{"formula": "rhombohedral Sr4CaAl9", "sg": "R-3m", "xc": "optB88-vdW", "remark": "doubtful: it includes the strain energy of another functional's geometry", "E_f [eV/atom]": -0.34}
{"formula": "cubic TiW3", "sg": "Fm-3m", "case": "(110) slab, film thickness 6.7 Å", "xc": "HSE06 hybrid DFT", "work function φ [eV]": 4.87}
{"formula": "trigonal Cd7HgS6Te2", "sg": "P3m1", "case": "neutral Cd interstitial, 48-atom host supercell, chemical potentials taken from the elemental phases", "xc": "r2SCAN meta-GGA", "defect formation energy [eV]": 1.72}
{"formula": "rhombohedral Mo2CrMn3", "sg": "R-3m", "case": "neutral Mo antisite on the Cr site, 24-atom supercell", "xc": "DFT (PBEsol)", "DOS within ~0.4 eV of EF [states/eV per atom]": 1.301}
{"formula": "monoclinic Ni7Zn3", "sg": "C2/m", "xc": "DFT (PBEsol)", "volume per atom [Å³ per atom]": 11.0}
{"formula": "tetragonal KHBr2", "sg": "I4/mcm", "case": "(100) slab, film thickness 3.6 Å", "xc": "SCAN", "calculated Eg^dir [eV]": 5.480}
{"formula": "tetragonal Cs2CaCl2I2", "sg": "I4/mmm", "case": "(100) slab, film thickness 13.5 Å", "xc": "HSE06 hybrid DFT", "calculated Eg^dir [eV]": 4.644}
{"formula": "trigonal BaBi2O6", "sg": "P-31m", "case": "(10-11) slab, film thickness 3.7 Å", "xc": "DFT (PBEsol)", "electron affinity (EA) [eV]": 5.25}
{"formula": "aluminum (Al)", "case": "(10-11) surface slab, ~11 Å thick", "xc": "optB86b-vdW", "DOS within ~0.2 eV of EF [states/eV per atom]": 0.483}
{"formula": "tetragonal K2NaScF6", "sg": "I4/m", "case": "(100) slab, film thickness 8.9 Å", "xc": "DFT-LDA", "ionisation energy [eV]": 7.03}
{"formula": "monoclinic Ag4Ge2S4TeSe", "sg": "Cm", "xc": "PET-OMat-S (machine-learned potential)", "Hill-averaged shear modulus GH [GPa]": 14.22, "Hill Young's modulus EH [GPa]": 38.76, "maximum zone-centre vibrational frequency of the computational cell [1/cm]": 374.5, "energy of mixing ΔE_mix (reference states: Ag2GeS2Se and Ag2GeS2Te, both in space group Cmc21) [meV atom⁻¹]": 2.827, "Hill-averaged Poisson ratio": 0.363, "polycrystalline P-wave velocity [km s⁻¹]": 3.623}
{"formula": "orthorhombic TiRuSi", "sg": "Pnma", "case": "As at the Si position, 1 in every 8 substituted", "xc": "optB88-vdW", "DOS within ~0.4 eV of EF [states/eV per atom]": 0.598}
{"formula": "orthorhombic NbMoSe3Te", "sg": "Pmn2_1", "xc": "HISS", "calculated bandgap [eV]": 0.00}
{"formula": "monoclinic In4GaPAs4", "sg": "Cm", "xc": "HISS", "calculated Eg^dir [eV]": 0.988, "directional harmonic mean hole mass ⟨1/mh*⟩⁻¹ [mₑ]": 0.140}
{"formula": "monoclinic PdAgBr6", "sg": "C2/m", "xc": "DFT-LDA", "calculated bandgap [eV]": 0.00}
{"formula": "4M-yttrium fluoroselenide", "case": "I at the Se position (site 4 of 4), 1 in every 16 substituted", "xc": "DFT (PBEsol)", "calculated maximum gap around the Fermi energy [eV]": 2.030, "calculated energy of the lowest unoccupied state relative to the highest occupied state [eV]": 0.000}